Computed values

r2SCAN+U gives Al1 Co1 O3 (R3c) (ISPIN = 1) a calculated band gap of 2.53 eV.
r2SCAN+rVV10 predicts that ZnAu3GaSe4 (P4/nmm) has a calculated band gap of 0.00 eV.
r2SCAN+rVV10 gives Ga2RuO7 (P1) a calculated band gap of 0.00 eV.
r2SCAN+rVV10 predicts that Hf1 O6 Ti2 (Pbcn) (ISPIN = 1) has a calculated band gap of 3.61 eV.